First-principles data

Q: What does r2SCANh give for orthorhombic La₂O₅Sn (Pnma, orthorhombic)?
A: The net magnetic moment is 0.00 μB per atom.

Task: estimate the r2SCAN+rVV10 result for cubic InNiSb (F-43m, cubic).
Answer: bulk modulus 99 GPa

Q: What does HSE06 give for orthorhombic AlCdSbTe (Pmn2₁, orthorhombic)?
A: The calculated least direct gap is 1.75 eV, the calculated band gap with spin-orbit coupling is 1.53 eV, the density is 5.04 g/cm³ and the energy above competing phases is 11 meV/atom.

Task: estimate the r2SCANh result for CaSn(BO3)2 (R-3).
Answer: net magnetic moment 0.00 μB per atom

Q: What does r2SCAN+U, with HSE06's ε∞ give for monoclinic Ca₂MoO₆Ta (P2₁/m, monoclinic)?
A: The highest vibration at Γ, with the longitudinal shift is 816 cm⁻¹ and the largest principal refractive index is 2.27.

Task: estimate the r2SCAN+rVV10 result for tetragonal CuLa₃N₃ (P4/mmm, tetragonal).
Answer: shear modulus 65 GPa and Young's modulus 167 GPa

Q: What does phonons alone in r2SCAN, at 300 K give for Heusler AlPd₂Sc?
A: The mean free path of electrons at 300 K in r2SCAN is 5.5 nm.

Q: What does r2SCAN+rVV10 give for orthorhombic TaW₃ (Immm, orthorhombic)?
A: The density is 18.77 g/cm³, the energy above competing phases is 5 meV/atom, the cohesive energy is 8.48 eV/atom and the states at Fermi level is 0.34 per eV per atom.

In the lab, Mo (bcc, Im-3m) shows a mean surface energy of 2.2 J/m².
Q: What does r2SCAN give for the (310) surface of Mo?
A: The surface energy is 3.36 J/m².

Task: estimate the r2SCAN result for tetragonal Mg₄Sc₅ (I4/mmm, tetragonal).
Answer: density 2.48 g/cm³, energy above competing phases 46 meV/atom, cohesive energy 2.99 eV/atom and states at Fermi level 0.92 per eV per atom

Task: estimate the r2SCAN+U+rVV10 result for monoclinic AlO₈Se₂V (P2₁/c, monoclinic).
Answer: density 4.08 g/cm³ and energy above competing phases 22 meV/atom

Q: What does Boltzmann equation in r2SCAN give for Zn2PI (I-42d)?
A: The share of the lattice thermal conductivity that is tunnelling between modes at 300 K by the Boltzmann equation in r2SCAN is 17.54 %, the ratio of the best direction's lattice thermal conductivity to the worst's at 300 K by the Boltzmann equation in r2SCAN is 1.08, the lattice thermal conductivity in its worst direction at 300 K by the Boltzmann equation in r2SCAN is 1.05 W/(m K), the mean width of the phonons, as a share of their frequency, at 300 K by the Boltzmann equation in r2SCAN is 4.28 % and the mean lattice thermal conductivity at 300 K by the Boltzmann equation in r2SCAN is 1.07 W/(m K).

Q: What does r2SCAN+rVV10 give for tetragonal S₄SeZn₅ (I-4m2, tetragonal)?
A: The shear modulus is 34 GPa and the Young's modulus is 89 GPa.

Task: estimate the Eliashberg theory (on r2SCAN's linear response, with PBEsol's spin-orbit correction) result for monoclinic Rb₂Sb₃Te₆ (C2/m, monoclinic).
Answer: Sommerfeld coefficient γ in r2SCAN, with any correction for spin-orbit coupling 16.17 mJ/(mol K²), superconducting temperature by anisotropic Eliashberg theory in r2SCAN, with any correction for spin-orbit coupling 0.0 K, electron-phonon coupling λ 0.38, superconducting temperature by isotropic Eliashberg theory 0.0 K, product of λ and the phonons' mean square energy in r2SCAN, with any correction for spin-orbit coupling 33 meV² and logarithmic mean energy of the phonons that couple in r2SCAN, with any correction for spin-orbit coupling 7.2 meV

Q: What does r2SCAN give for the (01-18) surface of rhombohedral Rh₄Sc₃Zn (R-3m, rhombohedral)?
A: The work function is 4.06 eV.

Q: What does Boltzmann equation in r2SCAN give for trigonal CdMg₂O₃ (P-3m1, trigonal)?
A: The share of the lattice thermal conductivity that is tunnelling between modes at 300 K by the Boltzmann equation in r2SCAN is 3.72 %, the ratio of the best direction's lattice thermal conductivity to the worst's at 300 K by the Boltzmann equation in r2SCAN is 1.46, the lattice thermal conductivity in r2SCAN at 300 K in the worst direction is 7.99 W/(m K), the mean width of the phonons, as a share of their frequency, at 300 K by the Boltzmann equation in r2SCAN is 1.88 % and the mean lattice thermal conductivity at 300 K by the Boltzmann equation in r2SCAN is 10.44 W/(m K).